DFT results

1. bismuth indium oxide BiInO₄ in P4̄2₁m: DFT-r2SCAN magnetic moment 0.00 μB/atom
2. Ga(NH₂)F₂ in Cc: DFT-r2SCAN density 3.84 g/cm³, energy above competing phases 31 meV/atom, cohesive energy 3.91 eV/atom
3. rubidium mercury iodide RbHgI₃ in Pnma: r²SCAN+rVV10 magnetic moment 0.00 μB/atom
4. tungsten iron boride WFe₃B₄ in Pm: DFT-r2SCAN formation energy -0.27 eV/atom
5. Pt4Ga3Ge5 in P-43m: DFT-r2SCAN shear modulus 27 GPa, Young's modulus 75 GPa
6. Cs₄Li₄Cu₂Ga₂Se₅S₃ in C2: DFT-r2SCAN magnetic moment 0.00 μB/atom
7. calcium bismuth ruthenium oxide Ca₂BiRu₂O₇ in Cmc2₁: r²SCAN+rVV10 density 6.74 g/cm³, energy above competing phases 86 meV/atom, cohesive energy 5.24 eV/atom, states at Fermi level 0.18 per eV per atom
8. intermetallic TcAl₆ in Cmcm: DFT-r2SCAN bulk modulus 117 GPa
9. Li₂CaMg₂GeTe₂ in R3̄m, neutral Te vacancy, tellurium chemical potential at its upper limit: r²SCAN+rVV10 formation energy 4.33 eV
10. delta′-dititanium nitride, isolated Mo solute atom: DFT-r2SCAN heat of solution of Mo on Ti's site 1.16 eV, heat of solution of Mo on Ti's site at saturation 1.26 eV, change of volume by one atom of Mo on Ti's site -0.8 Å³
11. manganese protactinium uranium nitride MnPaU₃N₈ in I4mm, neutral N vacancy: DFT-r2SCAN change of the net moment by a vacancy 2.97 μB
12. ThTe₃ (thorium tritelluride) in P2₁/m: r²SCAN+rVV10 density 7.15 g/cm³, energy above competing phases -24 meV/atom, cohesive energy 4.61 eV/atom [measured: density = 7.44 g/cm³ (ZrSe3 type, monoclinic, X-ray density, X-ray diffraction)]
13. LuHfN2 in R-3m, neutral N vacancy, N-rich: DFT-r2SCAN formation energy 4.52 eV
14. Ca7Ta16PoO48 in Fmm2: r²SCANh calculated band gap 1.56 eV
15. Pt₇IrO₁₅F in P3₂: B3LYP density 12.27 g/cm³, energy above competing phases 126 meV/atom
16. alpha-gallium oxide in R3̄c, bands: hse06, direction: fastest, kelvin: 300, field: 100, length: 50: ensemble Monte Carlo (on r²SCAN's valleys corrected by HSE06) mean velocity of electrons over their first 50 nm at 100 kV/cm 1.37 10⁷ cm/s, electron mobility along the field by Monte Carlo 380 cm²/(V s)
17. pyrite-type osmium ditelluride: r²SCAN+rVV10 magnetic moment 0.00 μB/atom
18. AgPb4V3O12 in P63, (10-11) surface: DFT-r2SCAN surface energy 0.39 J/m2
19. TaO(AsO₄) in P4₁2₁2: DFT-r2SCAN formation energy -2.21 eV/atom
20. ScZrCu2As3 in R3m, (0001) surface: DFT-r2SCAN surface energy 0.64 J/m2
21. Al₂GeSe₂ in P3̄m1: HSE06+D3 formation energy -0.63 eV/atom
22. molybdomenite (lead selenite): an optimally tuned hybrid (PBE-based) tuned share of exact exchange at short range 23.1 %, spread of the Wannier function that it's tuned on 1.13 Å²
23. ZrCuGe2 in P4/nmm, (111) surface: DFT-r2SCAN work function 4.39 eV
24. cesium thallium bromide Cs₂TlBr₅ in Pnma: DFT-HSE06 calculated band gap 2.06 eV
25. TlAgCd₂Se₂S₂ in Fmm2, neutral Ag vacancy: DFT-r2SCAN change of the net moment by a vacancy 0.00 μB
26. Cu₂CdSiTeSe₃ in Cm, Al-on-Si substitution: the study of a defect (r²SCAN, against HSE06's band edges) defect's formation energy in mid-gap, under the growth that favours it 0.28 eV
27. MgGa₂GeP₄ in I4̄2m: evGW0 from r²SCAN least direct gap by evGW0 2.45 eV
28. zinc gallium tin nitride ZnGa₂SnN₄ in Pmn2₁: DFT-r2SCAN magnetic moment 0.00 μB/atom
29. intermetallic Y₆Mg₂₃ in Fm3̄m: DFT-r2SCAN volume 24.7 Å³/atom
30. lithium magnesium aluminum telluride LiMg₂AlTe₄ in I4̄2m: r²SCAN+rVV10 volume 31.8 Å³/atom
31. monoclinic calcium gallate: the study of doping limits (r²SCAN, against HSE06's band edges) p-type doping limit above the valence-band top 1.59 eV
32. magnesium cadmium zinc oxide MgCdZn₃O₅ in Pna2₁: DFT-HSE06 calculated least direct gap 2.50 eV, density 5.41 g/cm³, energy above competing phases 31 meV/atom